DFT results

We ran r2SCAN on the (010) surface of Cr2B (space group Fddd) (3.6 Å film) and found that its surface energy is 3.6 J/m².
We ran HISS on the (100) face of Ni5Ge (space group C2/m, #12) (11.0 Å film) (remark: doubtful: it includes the strain energy of another functional's geometry) and found that its surface energy is 1.2 J/m².